We ran DFT (PBEsol) on a slab model of the (110) surface of intermetallic KHg2 (about 11 Å thick, with Zn for the outermost Hg) and found that its mean nearest-neighbour distance is 3.030 Å, its geometric thickness (center to center of the outermost atoms) is 9.236 Å and its distance from a substituent to the closest unsubstituted atom of the slab is 2.687 Å.
We ran DFT (r2SCAN) on the orthorhombic ordered Hf0.5Ti0.5S2(010) surface in Cmmm, orthorhombic (8.4 Å film) and found that its ionization energy is 6.56 eV.